Sr2Ni4Mg3Zn3 [Cmmm] by DFT-PBEsol (remark: doubtful: the cell and its end members may not have kept one structure) → ΔH_mix relative to SrNi2Zn3 (P6/mmm) and SrNi2Mg3 (P6/mmm) 10.72 meV/atom
Sr2Ni4MgZn5 [Cmmm] by AM05 (remark: doubtful: it includes the strain energy of another functional's geometry) → ΔH_mix relative to SrNi2Zn3 (P6/mmm) and SrNi2Mg3 (P6/mmm) -0.658 meV/atom